First-principles data

formula & symmetry & case & theory & A(¹³C) principal value (smallest in magnitude) [MHz] & ¹³C hyperfine principal value A_2 (intermediate in magnitude) [MHz] & principal ¹³C hyperfine coupling constant of largest magnitude [MHz] & core polarisation term of the ¹³C isotropic HFCC [MHz] \\
\hline
4H-silicon carbide & P6₃mc & arsenic substitutional on silicon complexed with a vacant silicon site, 4H polytype, charge -1, spin 1, on the quasi-cubic site of Si and the quasi-cubic site of Si, about C1 symmetry, nucleus: C with 3 Si at 1.83 to 1.85 Å, 3.4 Å from the atom with the most spin & HSE & 33.9 & 34.8 & 120 & -32.7 \\